First-principles data

monoclinic In5Ti2Zr5 (C2/m, no. 12)
functional: r2SCAN
average Bader charge of Zr: 0.74 e
average Bader charge of Ti: 0.59 e
average Bader charge of In: -0.97 e

tetragonal Ca2FeO4 (I4/mmm, no. 139)
functional: HSE06
calculated E_gap: 0.00 eV